Simulation summary

1. Na$_{18}$Mg$_{18}$RhSnBi$_{16}$ in #99: r2SCAN+rVV10 shear modulus μ 15 GPa, modulus of elasticity 37 GPa
2. LiYSnWO$_{6}$ in #4: r2SCAN shear modulus μ 39 GPa, modulus of elasticity 97 GPa
3. Ba$_{2}$ZnNiO$_{5}$ in #26: r2SCAN+U shear modulus μ 47 GPa, modulus of elasticity 119 GPa
4. Ni$_{2}$AlSi in #123: r2SCAN shear modulus μ 81 GPa, modulus of elasticity 213 GPa
5. Y$_{2}$BiN in #129: r2SCAN shear modulus μ 27 GPa, modulus of elasticity 74 GPa
6. NaHfTi$_{2}$Ta$_{4}$Bi$_{2}$ in #123: r2SCAN shear modulus μ 33 GPa, modulus of elasticity 86 GPa
7. Ba$_{3}$PO$_{2}$N$_{2}$F in #15: r2SCAN shear modulus μ 36 GPa, modulus of elasticity 92 GPa
8. nickelic oxide in #167: r2SCAN shear modulus μ 87 GPa, modulus of elasticity 232 GPa
9. BaSc$_{2}$Ge$_{2}$ in #139: r2SCAN+rVV10 shear modulus μ 32 GPa, modulus of elasticity 71 GPa
10. GeSi$_{2}$O$_{6}$ in #15: r2SCAN shear modulus μ 25 GPa, modulus of elasticity 57 GPa
11. strontium ferrate(VI) in #141: r2SCAN shear modulus μ 18 GPa, modulus of elasticity 49 GPa
12. AlCr$_{4}$Te$_{4}$ in #87: r2SCAN shear modulus μ 15 GPa, modulus of elasticity 39 GPa
13. Sr$_{2}$ZnSnN$_{2}$ in #99: r2SCAN shear modulus μ 34 GPa, modulus of elasticity 86 GPa
14. Na$_{9}$Ni$_{5}$Sn$_{5}$O$_{19}$ in #1: r2SCAN+U shear modulus μ 70 GPa, modulus of elasticity 174 GPa
15. SbTeSe$_{4}$ in #10: r2SCAN+D4 shear modulus μ 14 GPa, modulus of elasticity 37 GPa
16. BaSi2O5 in P21/c: r2SCAN shear modulus μ 61 GPa, modulus of elasticity 149 GPa
17. AlSiS$_{3}$ in #148: r2SCAN+rVV10 shear modulus μ 27 GPa, modulus of elasticity 68 GPa
18. Nb$_{5}$C$_{4}$H in #87: r2SCAN shear modulus μ 178 GPa, modulus of elasticity 439 GPa
19. La$_{6}$Pd$_{7}$Se$_{3}$ in #123: r2SCAN shear modulus μ 37 GPa, modulus of elasticity 97 GPa
20. Ta2Ni3Pd3 in P4mm: r2SCAN shear modulus μ 94 GPa, modulus of elasticity 249 GPa
21. GaAl$_{5}$O$_{9}$ in #12: r2SCAN shear modulus μ 106 GPa, modulus of elasticity 271 GPa
22. NiTiF$_{8}$ in #12: r2SCAN+rVV10 shear modulus μ 27 GPa, modulus of elasticity 66 GPa
23. KTmZrSe$_{4}$ in #13: r2SCAN+rVV10 shear modulus μ 19 GPa, modulus of elasticity 47 GPa
24. NaSc₆Hf₇N₁₄ in R3̄: r2SCAN shear modulus μ 177 GPa, modulus of elasticity 422 GPa
25. delafossite LaCuO2 in R-3m: r2SCAN shear modulus μ 27 GPa, modulus of elasticity 75 GPa
26. Cs3Pd2 in R-3: r2SCAN shear modulus μ 3 GPa, modulus of elasticity 8 GPa
27. YHf$_{6}$N$_{9}$ in #148: PBEsol shear modulus μ 93 GPa, modulus of elasticity 236 GPa
28. VZn$_{3}$Ga$_{3}$ in #166: r2SCAN shear modulus μ 64 GPa, modulus of elasticity 159 GPa
29. NbZn2Al in P4/mmm: r2SCAN shear modulus μ 93 GPa, modulus of elasticity 227 GPa
30. CdZn$_{3}$As$_{4}$O$_{14}$ in #4: r2SCAN shear modulus μ 38 GPa, modulus of elasticity 100 GPa
31. Li$_{7}$Ta$_{11}$N$_{16}$ in #13: r2SCAN shear modulus μ 173 GPa, modulus of elasticity 411 GPa
32. L21 Ru$_{2}$FeSn: r2SCAN shear modulus μ 101 GPa, modulus of elasticity 263 GPa